| Compound | Space group | Case | Method | Remark | Result |
|---|---|---|---|---|---|
| Ir(111) slab with a p(2×2) array of O adatoms in threefold fcc positions (¼ monolayer) | - | surface Ir atom (bonded to 9 Ir, and to F of the adsorbate; 1.3 Å below the adsorbate-free surface's top heavy atom) beside reacted HF (split into F (on Ir) and H (on O)), adsorbed at an areal density of 0.98/nm² | PBEsol ΔSCF on r²SCAN+rVV10 geometries | its lab check passed, but had no case like this; other products may be lower | binding energy Eb of the iridium 4f7/2 level with respect to the Fermi energy after calibration to one experimental line 60.73 eV; Ir 4f7/2 core-level shift with respect to the substrate line -0.08 eV |
| bare TiN(100) | - | ordered monolayer of the phosphonic acid C11H25O3P (R-PO(OH)2 → RPO3H* + ½ H2, R = undecyl), 3.74 molecules per nm², 1 per cell | BEEF-vdW on rev-vdW-DF2 geometries | not checked against measurements | monolayer formation energy per molecule from the uncoated substrate and the vapor (negative values favorable) -3.27 eV; work function of the bare surface 3.15 eV |
| porous OSG (SiCOH) with CH3/Si = 2/3 (Si27C18O45H54 cell) | - | one CH4 molecule, guest in the most stable position of one cell, its centre 2.55 Å from the nearest atom of the empty glass, nearest guest–host pair H–H at 2.34 Å | rev-vdW-DF2 on r²SCAN+rVV10 geometries | not checked against measurements; the glass is a bond-switching model | insertion energy (from the gas phase, negative when bound) -0.19 eV |
| monoclinic hafnium oxide | - | substitutional Co impurity at the Hf site (Co_Hf) | HSE06 | - | d_min(Co–O), q = +1 1.83 Å; off-centre displacement of the Co atom at charge +1 0.35 Å; d_min(Co–O), q = 0 1.86 Å; off-centre displacement of the Co atom at charge 0 0.32 Å; d_min(Co–O), q = -1 1.90 Å; off-centre displacement of the Co atom at charge -1 0.16 Å |
| β-Si3N4(0001) with NH2 and NH coverages of 6.0 and 6.0 nm⁻² | - | etch step (*N)2(*NH)SiH + HF(g) + H2O(g) → (*N)2SiHF···*NH2 + H2O(g) (HF adding across the Si-N back bond (to *NH), with H2O as the proton's relay), supercell cross-section 1.50 nm² | r²SCAN+rVV10 | not checked against measurements | co-adsorption energy of the two reactant molecules (negative if bound) -1.20 eV; overall reaction energy (isolated reactants to isolated products) -0.09 eV; reaction energy before product desorption (relative to isolated reactants) -0.76 eV; desorption energy of the gas-phase product 0.68 eV |
| heavily Se-doped GaN (P6₃mc) at a doping level of 9.2×10²⁰ cm⁻³ (2.08% of N replaced) | - | without spin-orbit coupling, periodic arrangement of neutral dopant atoms, undoped bulk r2SCAN cell dimensions | r2SCAN | the same calculation in HSE06 missed its lab check | theoretical bandgap shift upon doping, measured between the host-like band edges -0.004 eV |
| gaseous RuFCl3 | - | name: trichlorofluororuthenium | B2GP-PLYP-D3(BJ)//ωB97X-D3(BJ) | a ground state's spin is unsure | singlet–triplet electronic energy gap (ET − ES) 0.18 eV; ΔEel (quintet − singlet) 0.12 eV |
| monolayer WS2 on a polar monolayer of α-In2Se3-type Ga2S3 | - | 2×2 on √3×√3 cells, rotated by 30°, the polar layer strained to fit, the polar layer's dipole towards WS2, which lies on its fourfold side | rev-vdW-DF2 with spin-orbit coupling | not checked against measurements | valence band maximum relative to the vacuum above (at 0.50 of the way from Γ to K in the supercell's folded zone) -5.724 eV; fraction of the VBM state localized on layer 1 from the bottom 100 %; fraction of the VBM state localized on layer 2 from the bottom 0.00 %; conduction band minimum relative to the vacuum above (at 0.89 of the way from M to K in the supercell's folded zone) -4.133 eV; layer 1 contribution to the CBM (layers counted from the bottom) 6 %; layer 2 contribution to the CBM (layers counted from the bottom) 94 % |
| isolated MgO(100) slab of 7 cation planes built from the B1 (Fm-3m) phase | - | 3×3 cell, bare, doped with 1 Ca for Mg per 79 Å² cell, dopants in the outermost cation layer | one-shot HSE06 on r²SCAN+rVV10 orbitals and geometries | not checked against measurements; the k-mesh can miss a band edge | ionisation energy at the face closer to the dopants 5.85 eV; ionisation energy of the far face 6.25 eV; electron affinity χ on the dopant side 1.02 eV; surface electron affinity on the side of the slab furthest from the dopant atoms 1.41 eV; theoretical band gap Eg (counting any surface states) 4.84 eV |
| Al2O3/SiO2/Si(001) | - | mean line of the regular Si atoms inside the amorphous SiO2 on the channel's upper face in a stack | PBEsol ΔSCF on HSE06 geometries | one small model of the interface; includes this model's interface dipole | Si 2p CEBE (zero at EV of Si, scale calibrated to one measured line) 103.15 eV |
| (100) boundary between ferroelectric domains with polarizations 180° apart in tetragonal PbTiO3 | - | under +2% biaxial strain in the plane normal to the polar axis | r²SCAN+rVV10 | not checked against measurements | theoretical band gap Eg (of a single domain, on the supercell's k-mesh) 2.02 eV; theoretical band gap Eg (with the walls, on the supercell's k-mesh) 2.21 eV; upward shift of the valence band top from its single-domain position -0.04 eV; conduction band minimum relative to that of a single domain 0.15 eV |
| Ge | Fd-3m | in shear on (001) along [100], other stresses relaxed | r2SCAN | this method missed its lab check | theoretical strength in shear τth (first local maximum of the Cauchy stress) 10.8 GPa; ratio of ideal shear strength to shear modulus 0.161 |
| OH/H-terminated Si0.5Ge0.5(100) (OH on Si and H on Ge of each dimer, alternating sides along the row) | - | surface Si atom (bonded to O and 2 Ge, and to O of the adsorbate; 0.9 Å below the adsorbate-free surface's top heavy atom) beside reacted O2 (inserted into a surface Si-Si bond), adsorbed at an areal density of 0.82/nm² | r²SCAN on r²SCAN+rVV10 geometries | one random arrangement of the alloy; other products may be lower | ground-state partial charge on Si from Bader analysis 1.82 e; Bader charge of Si with the core hole (hole charge included) 1.35 e |
| transition state of the gas-phase ligand exchange Ni(CH2CHCH2)Cp + Al(CH3)2Cl → NiCpCl + Al(CH2CHCH2)(CH3)2 | - | step 1 of 2 on the singlet surface | ωB97X-D3(BJ) | spin-contaminated | r(Al–C) for the bond made in the reaction 2.21 Å; Mayer bond order of the Al–C bond formed in the reaction 0.52 |
| gaseous RuO2I | - | name: iododioxoruthenium | ωB97X-D3(BJ) | - | ω_harm (mode 1 of 6, numbered by increasing wavenumber) 129 1/cm; ω_harm (mode 2 of 6, numbered by increasing wavenumber) 140 1/cm; ω_harm (mode 3 of 6, numbered by increasing wavenumber) 226 1/cm; ω_harm (mode 4 of 6, numbered by increasing wavenumber) 352 1/cm; ω_harm (mode 5 of 6, numbered by increasing wavenumber) 1012 1/cm; ω_harm (mode 6 of 6, numbered by increasing wavenumber) 1084 1/cm |
| N2H4* → 2 NH2* on Br-precovered Mo(110) (3.6 Br/nm²) | - | cell cross-section 1.12 nm^2 | RPBE//rev-vdW-DF2 | not checked against measurements | ΔrE for separately adsorbed species -2.45 eV |
| F-atom loss on electron ionization of gaseous TaFCl4 (products: TaCl4⁺ + F + 2 e⁻) | - | - | ωB97M-V//ωB97X-D3(BJ) | not checked against measurements | thermochemical onset at 0 K 12.53 eV |
| CoAl (cobalt aluminide) | Pm-3m | isolated 0.8 nm thick (110) slab, 4-atomic-layer slab, ordered Cl adsorption on the top side at a coverage of 8.9 × 10¹⁴ atoms/cm², conduction along [001] at 300 K | PBEsol | not checked against measurements; the adsorbed atoms are so close that they probably repel and overlap | conductance per unit width in the ballistic limit (Fermi energy shifted by -0.2 eV) 12.5 G₀/nm; conductance per unit width in the ballistic limit (Fermi energy shifted by -0.1 eV) 10.7 G₀/nm; conductance per unit width in the ballistic limit (Fermi energy shifted by +0.1 eV) 7.58 G₀/nm; conductance per unit width in the ballistic limit (Fermi energy shifted by +0.2 eV) 6.75 G₀/nm |
| bare tungsten(110) | - | MoCl5 adsorbed, simulation cell cross-section 1.13 nm² | RPBE//r²SCAN+rVV10 | not checked against measurements; a lower, reacted state exists | E_ads of the molecule (negative = bound) -4.13 eV |
| non-crystalline SiCN hydrogenated to 39 at.% H (cell formula Si36N22C28H54) | - | reaction Si-N + H2O → Si-OH + H-N of one molecule with one Si-N bond, cleavage of one 1.75 Å bond selected for a low-lying TS, attacked Si coordinated to 1 H and 3 N, departing N to 3 Si at 113° and 122° relative to the cleaved bond | rev-vdW-DF2 on r²SCAN+rVV10 geometries | not checked against measurements; the glass is a bond-switching model | initial-state energy (molecule next to the bond) referenced to the free gas and the bare glass -0.34 eV |
| Ru2Al3 | I4/mmm | Ru on Al's site, the 2a Al site | r²SCAN + defect scattering theory | not checked against measurements | isotropic average of the dilute-limit defect resistivity per at.% 54.1 μΩ cm per at.%; specific residual resistivity along the a axis (dilute limit) 42.4 μΩ cm per at.%; dilute-limit defect resistivity per at.% for current along c 77.6 μΩ cm per at.% |
| gas-phase reaction Ti(tBu)Cl3 → TiHCl3 + Me2C=CH2 | - | - | ωB97M-V//PBE0-D3(BJ) | not checked against measurements | ΔH_rxn at 298 K 130.1 kJ mol⁻¹; free energy change ΔG for the reaction at 298 K, 1 bar 79 kJ mol⁻¹; free energy change ΔG for the reaction at 500 K, 1 bar 43 kJ mol⁻¹; free energy change ΔG for the reaction at 700 K, 1 bar 7 kJ mol⁻¹ |
| aqueous conversion of [Si(C2H2O3)(OH)2(H2O)] (trigonal bipyramidal, singlet, ligand bound by 1 alcohol O and 1 carboxyl O) to [Si(C2H3O3)(OH)3] (tetrahedral, singlet, ligand bound by 1 alcohol O, protonated at carboxyl O) | - | balanced by liquid water; ligand, in any protonation state: glycolate | PBE0-D3(BJ)/SMD//B3LYP-D4 with no outer waters | not checked against measurements | standard Gibbs free energy change at 25 °C -13.3 kJ mol⁻¹ |
| symmetric tilt grain boundary (1 1 10)[1-10] of C11b-type WSi2 | - | - | r2SCAN | - | minimum Si-Si distance 2.42 Å; closest Si-W approach 2.34 Å; minimum W-W distance 3.07 Å |
| manganese adatom on aluminum (111) | - | - | transition-state theory on r²SCAN+rVV10 | this method missed its lab check on barriers; only a scale, as the barrier is under 3 kT | surface-diffusion hop rate per path, lowest-barrier direction, 25 °C 5.3e+11 s⁻¹; surface-diffusion hop rate per path, lowest-barrier direction, 100 °C 7e+11 s⁻¹; surface-diffusion hop rate per path, lowest-barrier direction, 250 °C 9.7e+11 s⁻¹; surface-diffusion hop rate per path, lowest-barrier direction, 400 °C 1.2e+12 s⁻¹ |
| amorphous oxide with a metal composition of In:Ga:Zn = 3:1:1 | - | Ga atom (neighbours O at 1.86, 1.87, 1.94 and 1.96 Å; H at 1.67 Å; nearest metal Ga at 3.07 Å; 1.67 Å from the defect) at interstitial H (charge -1; as H on metal; nearest metals Ga at 1.7 Å, In at 1.8 Å, Zn at 2.7 Å, In at 3.2 Å and In at 3.3 Å) | LAK on r²SCAN geometries | such values missed their lab check; a learned potential made the glass; usually not the lowest form at this charge; the sign means little, as η is near 1 | C_Q (e²qQ/h) of ⁷¹Ga -17.5 MHz; EFG tensor asymmetry 0.99 |
| CuAl2 (copper dialuminide) | I4/mcm | isolated [001] wire in vacuum, 0.96 nm in diameter,, 24 atoms per unit cell, composition Al16Cu8 | RPBE on rescaled r²SCAN geometries | partly reconstructed from the ideal cut | g(EF), electronic density of states per atom at the Fermi level 0.357 states/(eV atom) |
| dissociative electron capture by gaseous GaFCl2 to give GaCl2 + F⁻ | - | - | CCSD(T)//ωB97X-D3(BJ) | not checked against measurements | thermochemical onset at 0 K 1.94 eV |
| diamond cubic silicon | - | Pd–H defect pair (Pd_Si–H_i), μ_tot(q = +1) = 0 μB, μ_tot(q = 0) = 1 μB | HSE06 | - | mass-weighted atomic displacement between the relaxed +1 and 0 charge states 1.95 amu^½ Å; largest atom displacement on changing charge state, +1/0 0.33 Å |
| gas-phase dissociation TaCl3(OtBu) → TaCl2(OtBu) + Cl | - | - | B2GP-PLYP-D3(BJ)//ωB97X-D3(BJ) | not checked against measurements | D_0 4.34 eV |
| a-InGaZnO4 (6.9 OH/nm²) | - | surface O atom (bonded to Zn and Ga, and to Si of the adsorbate; 0.4 Å below the adsorbate-free surface's top heavy atom) beside reacted SiHCl3 (split into Cl2HSi (on O) and Cl (on Ga)), adsorbed at an areal density of 0.86/nm² | r²SCAN on r²SCAN+rVV10 geometries | one small patch, and a learned potential made the glass; the surface is metastable, as it has a lower form; other products may be lower | ground-state partial charge on O from Bader analysis -1.48 e; Bader charge of O with the core hole (hole charge included) -0.88 e |
| electron-induced ion-pair dissociation of gaseous GaCl(OH2) into H2O⁺ and GaCl⁻ | - | - | PBE0-D3(BJ)//ωB97X-D3(BJ) | not checked against measurements | thermochemical onset at 0 K 12.44 eV |